| compound | symmetry | case | functional | remark | result |
|---|---|---|---|---|---|
| baddeleyite-type hafnia | - | complex formed by Hf-site Al and Hf-site Lu, q = -1, S = 1/2, approximately C1 symmetry | hybrid DFT (HSE06) | this charge is never the stable one | sum of Al atomic spin populations -0.01 electrons; sum of Hf atomic spin populations -0.02 electrons; sum of Lu atomic spin populations 0.01 electrons; sum of O atomic spin populations 1.02 electrons |
| RuTi | Pm-3m, No. 221 | Ru-site Si, element-rich limits at μi = μi(pure element) or where a vacancy formation energy reaches zero, other compounds neglected | PBEsol on r²SCAN geometries | not checked against measurements | solution energy of Si under Ru-rich conditions, relative to bulk Si 0.66 eV; solution energy of Si under Ti-rich conditions, relative to bulk Si -0.85 eV |
| β-gallium(III) oxide | - | complex formed by Ga-site In and O-site S, charge +1, spin 1/2, on the O site with 3 Ga at a mean 1.91 Å and the Ga site with 6 O at a mean 2.00 Å, about C1 symmetry, nucleus: Ga with 6 O at 1.92 to 2.06 Å, 3.17 Å from the atom with the most spin | hybrid DFT (HSE06) | this charge is never the stable one; the isotropic part lacks core polarization | ⁶⁹Ga A-tensor eigenvalue of least magnitude -26.5 MHz; middle principal value of A(⁶⁹Ga) by magnitude -27.1 MHz; ⁶⁹Ga principal hyperfine coupling constant (largest in magnitude) -28.3 MHz |
| vapor-phase oxidative addition (OA) step CoCl2 + CH3OH → CoH(CH3O)Cl2 | - | - | PBE0-D3(BJ) on a saddle from the learned potential OrbMol-v2 | not checked against measurements; DFT didn't confirm this saddle | transition-state electronic energy relative to the separated reactants (quartet path) 209.9 kJ/mol |
| zinc telluride | F-43m, No. 216 | Zn-site B, defect charge +1, concentration 1e20 cm⁻³, carrier-phonon scattering not included | HSE06 (partly with r²SCAN force constants) + T-matrix and Boltzmann transport | the same calculation in r2SCAN missed its lab check on dopants that give free carriers; the defect's scattering is probably a little low | average phonon-defect scattering rate at 0.5 THz due to force-constant changes only 0.047 ns⁻¹; average phonon-defect scattering rate at 1 THz due to force-constant changes only 1.7 ns⁻¹; average phonon-defect scattering rate at 1.5 THz due to force-constant changes only 21 ns⁻¹; average phonon-defect scattering rate at 2 THz due to force-constant changes only 58 ns⁻¹ |
| amorphous phase of In-Ga-Zn-O with 2:1:1 cation stoichiometry | - | O atom (neighbours Ga at 1.89 Å (which has 4 O), Zn at 2.02 Å (4 O), In at 2.27 Å (6 O), In at 2.35 Å (6 O)), no defects, quench #6, broadening = 1 eV, energy calibrated to expt. ZnO peak | LAK with a full core hole on r²SCAN geometries | such values missed their lab check; a learned potential made the glass | rising-edge energy at 0.25 Mb in the O K-edge absorption spectrum 531.90 eV; centroid energy of the O K-edge absorption spectrum between 528 and 548 eV 538.44 eV; energy position of peak 1 of 2 in the O K-edge X-ray absorption near-edge structure 534.4 eV; energy position of oxygen K-edge XANES peak 2 of 2 538.9 eV |
| subsurface interstitial S under the Ni/Si-terminated NiSi(010) surface | - | axes b < a < c, 1.7 S atoms/nm², most stable site 2.15 to 4.3 Å deep | r²SCAN+rVV10 on rescaled rev-vdW-DF2 geometries | the same calculation in rev-vdW-DF2 missed its lab check on pure metals; metastable, as a structure with a displaced host atom lies over 1 eV lower | reaction energy for H2S(g) → S(absorbed) + H2(g) (negative if exothermic) 3.52 eV; energy relative to adsorbed S 5.54 eV |
| C2H6* → C2H5* + H* on the Si-terminated Mo5Si3(110) surface | - | - | optB88-vdW//rev-vdW-DF2 | the same calculation in rev-vdW-DF2 missed its lab check; the barrier may be too low, as DFT didn't follow the whole path | reaction barrier measured from the adsorbed reactant 1.07 eV; saddle-point energy with respect to the gaseous reactant 0.76 eV |